Calculated properties

beta-Si3N4 (P63/m), interstitial Ir, net spin 1 μB at charge +2 and 2 μB at charge +1
functional: r²SCAN
remark: such energies were too low in their lab check
vertical emission energy for radiative electron capture at charge state +2: 3.01 eV
vertical absorption energy for exciting a valence band electron to the defect at charge +2: 1.98 eV

HfO$_{2}$ (#29), Lu on the Hf site, total magnetic moment 2 μB for q = +1 and 1 μB for q = 0
functional: DD-r²SCAN
remark: the same atoms are lower as another defect; such values missed their lab check
vertical emission energy for radiative electron capture at charge state +1: 4.71 eV
vertical absorption energy for exciting a valence band electron to the defect at charge +1: 2.17 eV